Calculated properties

Task: estimate the HSE06 on r2SCAN+rVV10 geometries result for Mg/Mo co-doped orthorhombic Pbcn HfO<sub>2</sub> with 6.25% Mg and 6.25% Mo on the cation sites (unstressed, disorder represented by a single Hf<sub>28</sub>Mg<sub>2</sub>Mo<sub>2</sub>O<sub>64</sub> quasirandom cell) (remark: not checked against measurements).
Answer: HOMO energy relative to the polar Pca2_1 phase, anion-aligned -0.28 eV and conduction-band offset relative to the polar Pca21 phase (anion-aligned) 0.05 eV

Task: estimate the HSE06 on r2SCAN+rVV10 geometries result for monoclinic (P21/c) Hf0.5Zr0.5O2 with Si on 6.25% of the cation sites and uncompensated vacancies on 1.56% of the O sites (stress-free, one quasi-random Hf15Zr15Si2O63 cell) (remark: not checked against measurements).
Answer: HOMO energy relative to the polar Pca2_1 phase, anion-aligned 0.01 eV and conduction-band offset relative to the polar Pca21 phase (anion-aligned) 0.01 eV

Q: What does HSE06 on r2SCAN+rVV10 geometries give for antipolar Pbca ZrO<sub>2</sub> co-doped with 6.25% Y on the cation sublattice and 3.12% Cl on the anion sublattice (unstressed, disorder represented by a single Zr<sub>30</sub>Y<sub>2</sub>O<sub>62</sub>Cl<sub>2</sub> quasirandom cell) (remark: not checked against measurements)?
A: The HOMO energy relative to the polar Pca2_1 phase, anion-aligned is -0.06 eV and the conduction-band offset relative to the polar Pca21 phase (anion-aligned) is -0.14 eV.

Q: What does HSE06 on r2SCAN+rVV10 geometries give for monoclinic HfO<sub>2</sub>, space group P21/c, with Ca on 6.25% and Ta on 12.5% of cation sites (unstressed, disorder represented by a single Hf<sub>26</sub>Ta<sub>4</sub>Ca<sub>2</sub>O<sub>64</sub> quasirandom cell) (remark: not checked against measurements)?
A: The HOMO energy relative to the polar Pca2_1 phase, anion-aligned is -0.22 eV and the conduction-band offset relative to the polar Pca21 phase (anion-aligned) is -0.03 eV.